We ran r2SCAN meta-GGA on a (010)-oriented monoclinic PtCu₂ surface in P2₁/m (5.4 Å thick film) and found that its work function is 4.8 eV.